Simulation summary

At the HISS level, VZrBr6 (P-31m, No. 162) (external pressure of 3 GPa) shows a net magnetic moment μ of 0.00 Bohr magnetons per atom.

At the MS-PBEl level, MgGdPtGe2 (I-4m2) shows a net magnetic moment μ of 1.41 Bohr magnetons per atom.

At the optPBE-vdW level, Co3Mo (Pmmn, No. 59) shows a net magnetic moment μ of 0.35 Bohr magnetons per atom.

At the PBEsol+SOC level, CrNa2OCl5 (Cm, No. 8) shows a net magnetic moment μ of 0.11 Bohr magnetons per atom.

According to DFT-HSE06, Ni8PtPdCo2 (C2/m, No. 12) (remark: doubtful: the cells may be in different spin or electronic states, so their differences needn't come from the stated change) has a net magnetic moment μ of 1.02 Bohr magnetons per atom.

According to rVV10, α-AuO2F6 (external pressure of 3 GPa) has a net magnetic moment μ of 0.11 Bohr magnetons per atom.

At the SCAN+rVV10 level, VPt2Al (Fm-3m) shows a net magnetic moment μ of 0.59 Bohr magnetons per atom.

At the SCAN level, Ni2CoFe (P4/mmm, No. 123) shows a net magnetic moment μ of 1.48 Bohr magnetons per atom.

At the PBEsol+SOC level, MnCo2Pd (P4mm) shows a net magnetic moment μ of 1.85 Bohr magnetons per atom.

According to rVV10, CuCl3 (C2/m, No. 12) (remark: not the ground state) has a net magnetic moment μ of 0.50 Bohr magnetons per atom.

According to DFT (LDA), InV3 (Pm-3n, No. 223) (in the Ta3In lattice) has a net magnetic moment μ of 0.34 Bohr magnetons per atom.

According to r2SCAN+rVV10, Fe2Co3Ge (P-3m1) (-1% uniaxial strain along [0001]) has a net magnetic moment μ of 1.82 Bohr magnetons per atom.

At the HSE12s level, 1T-VSe2 (P-3m1) (+2% uniaxial strain along [0001], other dimensions held) shows a net magnetic moment μ of 0.44 Bohr magnetons per atom.

At the PBEsol+SOC level, PdPtFe2 (Cmmm, No. 65) shows a net magnetic moment μ of 1.60 Bohr magnetons per atom.

According to AM05, FeAl (Imma) has a net magnetic moment μ of 0.84 Bohr magnetons per atom.

At the DFT-PBEsol level, AgCd2Fe (P4/mmm, No. 123) (+3% biaxial strain in (001), no Poisson relaxation) shows a net magnetic moment μ of 0.64 Bohr magnetons per atom.